First-principles data

Task: estimate the r2SCAN+rVV10 result for a gain peak (mostly the O-H stretch of weakly hydrogen-bonded OH bonded to Si; the higher in wavenumber of 2 such) in the infrared difference spectrum (after less before, reacting groups only, field normal to the surface, 20 cm-1 line width) of the step O-SiMe3* + BCl3 → O-BCl2* + SiMe3Cl (earlier: SiMe3(NMe2) binds at O-H and loses NMe2 as HNMe2) on OH-terminated α-cristobalite SiO2(101) with 4.9 single Si-OH groups per nm² (1.6 nm² per periodic cell) (remark: not checked against measurements; the product may have lower forms).
Answer: increase in IIR per cell, reported as one line of the same peak amplitude 50 km/mol